PET-OMat-S (machine-learned potential) predicts that tetragonal Ag₂BeSiTe₄ (space group I4̄, No. 82) has a VRH shear modulus G of 18.35 GPa, an isotropic Young's modulus in the Voigt–Reuss–Hill (VRH) scheme of 48.43 GPa, a C11 of 64.13 GPa, a C12 of 36.77 GPa, a C13 of 37.08 GPa and a C33 of 54.13 GPa. LDA predicts that triclinic C₄CsN₃ (space group P1̄, No. 2) has an average electron effective mass of 4.22 m_0. r2SCAN gives orthorhombic Al₃Cu₂PdSc₂Zr (space group Amm2, No. 38) a resistivity ρ at 300 K of 57.3 μΩ-cm. HSE06 gives orthorhombic N₂NbV (space group Pmm2, No. 25) (at the lattice parameters of TaNbN₂) a D(E) averaged from about 0.2 eV below to about 0.2 eV above E_F of 0.053 states/eV per atom. vdW-DF-cx predicts that Zr2CB (space group P4mm) (remark: doubtful: it includes the strain energy of another functional's geometry) has a formation enthalpy of -0.70 eV per atom. HSE06 gives cubic CuLaYZn (space group F4̄3m, No. 216) a C44 of 30.62 GPa, a VRH Poisson's ratio of 0.276, a longitudinal acoustic velocity (polycrystalline average) of 3.960 km s⁻¹, an aggregate shear-wave velocity V_S of 2.203 km s⁻¹ and a Debye temperature Θ_D from the average sound velocity of 252.3 K. RPA@r²SCAN predicts that tetragonal CaMgS₂ (space group P4/mmm, No. 123) has a relative energy E_rel (reference: R3̄m structure) of 53.43 meV per atom. PET-MAD-S 1.6+D3(BJ) (machine-learned potential) predicts that monoclinic CsH₂P (space group Cm, No. 8) has a lowest q = 0 optical phonon frequency ν_opt (minus sign if imaginary) of 79.67 cm⁻¹. TM gives tetragonal AlBN₂ (space group P4̄m2, No. 115) ((110) plane strained biaxially by +0.75%) an energy relative to the unstrained structure of 1.178 meV per atom and a mean biaxial stress (tension positive) of 3.316 GPa. LDA predicts that hexagonal AuSiSr (space group P6̄m2, No. 187) has a mean atomic volume of 23.3 A^3/atom. r2SCAN predicts that GaAl2N3 (space group P63mc) has a lowest q = 0 optical phonon frequency ν_opt (minus sign if imaginary) of 92.67 cm⁻¹, a κ_l,avg (300 K) of 163.6 W/(m K), a κ_L perpendicular to c at 300 K of 197.1 W/(m K), a κ_L along the c axis at 300 K of 96.59 W/(m K) and an isotopically pure lattice thermal conductivity κ_pure at 300 K, averaged over x, y and z of 172.0 W/(m K). PET-MAD-S 1.6+D3(BJ) (machine-learned potential) gives tetragonal CsMg₂NaP₂ (space group P4mm, No. 99) (remark: without LO-TO splitting) a top zone-centre optical mode of 355 cm⁻¹. PBEsol predicts that YSbO2S (space group P3m1) has a bulk modulus B of 113 GPa. vdW-DF3-opt1 predicts that orthorhombic InNOZn (space group Pmc2₁, No. 26) has a mean atomic volume of 13.8 A^3/atom. WC predicts that cubic NiSbSn (space group F4̄3m, No. 216) has a D(E) averaged from about 0.2 eV below to about 0.2 eV above E_F of 0.638 states/eV per atom and an average band velocity magnitude at E_F of 6.531 10⁵ m/s. PBEsol predicts that Cu5Si (space group R32) (on the lattice of Cu5Ge) has a lowest q = 0 optical phonon frequency ν_opt (minus sign if imaginary) of 97.52 cm⁻¹.